Calculated properties

crystal & space group & case & theory & quadrupole coupling eQVzz/h of ⁶⁹Ga [MHz] & net spin on the atom (in its Voronoi cell) [electrons] \\
\hline
wurtzite GaN & P6_3mc & Li–O complex (Li_Ga–O_N), charge +1, spin 1, about C1 symmetry, nucleus: Ga with 4 N at 1.93 to 1.95 Å, 1.95 Å from the atom with the most spin, the highest in isotropic coupling's size of 3 such & DD-PBE0 on HSE06 geometries & 13.0 & -0.003 \\